DFT results

| formula | space group | functional | remark | result |
|---|---|---|---|---|
| intermetallic LiNbPtZn | #216 | rSCAN | - | hole effective mass (harmonic mean over directions) 0.235 m_0 |
| Al2GeO5 | #63 | r2SCAN meta-GGA | - | hole effective mass (harmonic mean over directions) 2.085 m_0 |
| AgZnPO4 | I-4 | r2SCAN+D3(BJ) | doubtful | hole effective mass (harmonic mean over directions) 4.214 m_0 |
| Sr4AsP11 | P1 | optB88-vdW | doubtful | hole effective mass (harmonic mean over directions) 0.921 m_0 |
| potassium cadmium gallium selenide KCd2GaSe4 | #82 | HLE17 | - | hole effective mass (harmonic mean over directions) 3.846 m_0 |
| ordered Zn0.25Cd0.5Hg0.25Se | #8 | r2SCAN+SOC | - | hole effective mass (harmonic mean over directions) 0.174 m_0; formation energy referenced to the Cm phases of CdHgSe2 and ZnCdSe2 5.938 meV/atom |
| Ca4NAsTe | #63 | GGA-PBEsol | - | hole effective mass (harmonic mean over directions) 0.273 m_0; Voigt–Reuss–Hill shear modulus 35.80 GPa; modulus of elasticity (Hill average) 88.02 GPa; Poisson's ratio (Voigt–Reuss–Hill average) 0.229; longitudinal wave velocity of the polycrystalline aggregate 5.225 km/s |
| lanthanum yttrium thallium telluride LaYTl2Te4 | #10 | r2SCAN meta-GGA | - | hole effective mass (harmonic mean over directions) 0.258 m_0; frequency of the highest optical mode at Γ in the computed cell 156.6 cm^-1 |
| ordered Cs0.5Na0.5LaO2 | #187 | MS-PBEl | doubtful | hole effective mass (harmonic mean over directions) 2.285 m_0 |
| ordered Ba0.5Ca0.5MoO4 | #82 | MS-PBEl | - | hole effective mass (harmonic mean over directions) 2.834 m_0; formation energy referenced to the I41/a phases of CaMoO4 and BaMoO4 29.00 meV/atom |
| KLiWO4 | I-4 | DFT-LDA | doubtful | hole effective mass (harmonic mean over directions) 6.497 m_0 |
| magnesium gallium tin arsenide MgGa2SnAs4 | #121 | TM | - | hole effective mass (harmonic mean over directions) 0.144 m_0 |
| barium magnesium sulfide BaMgS2 | #63 | r2SCAN meta-GGA | - | hole effective mass (harmonic mean over directions) 0.778 m_0 |
| strontium hafnium vanadium oxide SrHfV2O8 | #12 | vdW-DF2 | - | hole effective mass (harmonic mean over directions) 2.262 m_0 |
| Al3InPAsSb2 | Amm2 | GGA-PBEsol | - | hole effective mass (harmonic mean over directions) 0.171 m_0; Voigt–Reuss–Hill shear modulus 31.29 GPa; modulus of elasticity (Hill average) 80.08 GPa; Poisson's ratio (Voigt–Reuss–Hill average) 0.280; Vickers hardness (empirical model) 4.724 GPa |
| ordered Cs0.5K1.5AuBi | #6 | HSE06 hybrid DFT | - | hole effective mass (harmonic mean over directions) 1.583 m_0; Voigt–Reuss–Hill shear modulus 6.01 GPa; modulus of elasticity (Hill average) 15.84 GPa; frequency of the highest optical mode at Γ in the computed cell 149.5 cm^-1; formation energy referenced to the Cmcm phases of Cs2AuBi and K2AuBi 10.76 meV/atom; Poisson's ratio (Voigt–Reuss–Hill average) 0.318 |
| SrCoO6Cl | #149 | LDA+U | - | hole effective mass (harmonic mean over directions) 2.619 m_0; Voigt–Reuss–Hill shear modulus 64.91 GPa; modulus of elasticity (Hill average) 168.1 GPa; elastic modulus C11 282.8 GPa; elastic modulus C12 118.6 GPa |
| NaBeP | P4/nmm | AK13 | - | hole effective mass (harmonic mean over directions) 0.524 m_0 |
| tin platinum sulfide SnPt3S8 | #164 | r2SCAN+rVV10 | - | hole effective mass (harmonic mean over directions) 1.892 m_0 |
| lanthanum zirconium bismuth oxide LaZrBiO6 | #149 | HLE17 | doubtful | hole effective mass (harmonic mean over directions) 4.867 m_0 |
| yttrium indium aluminum nitride YIn2AlN4 | #6 | r2SCAN meta-GGA | - | hole effective mass (harmonic mean over directions) 1.500 m_0 |
| ordered Si0.75Ge0.25TeI | #1 | rVV10 | doubtful: it relaxed to a cell whose proportions differ from the given one's by over 8% | hole effective mass (harmonic mean over directions) 0.218 m_0; Voigt–Reuss–Hill shear modulus 10.24 GPa; modulus of elasticity (Hill average) 26.29 GPa; frequency of the highest optical mode at Γ in the computed cell 449.9 cm^-1; formation energy referenced to the C2/m phases of SiTeI and GeTeI 2.884 meV/atom; Poisson's ratio (Voigt–Reuss–Hill average) 0.284 |
| sodium scandium indium iodide Na2ScInI6 | #146 | r2SCAN meta-GGA | - | hole effective mass (harmonic mean over directions) 2.534 m_0 |
| MgAl2SeS3 | Cm | r2SCAN+D3(BJ)-ATM | doubtful | hole effective mass (harmonic mean over directions) 0.909 m_0 |